{"formula": "InGaZnO4 (amorphous, low density, 5.24 g/cm³)", "case": "O atom (bonded to 2 In and 1 Ga; 2.73 Å from the defect) at an O vacancy (charge +2; the missing O was bonded to 1 In, 1 Ga and 1 Zn; nearest metals In at 2.3 Å, Zn at 2.4 Å, Ga at 2.8 Å, In at 3.1 Å and Ga at 3.4 Å)", "xc": "r2SCAN meta-GGA", "remark": "such values missed their lab check; a learned potential made the glass", "¹⁷O quadrupolar coupling constant C_Q [MHz]": 4.84, "EFG tensor asymmetry": 0.85}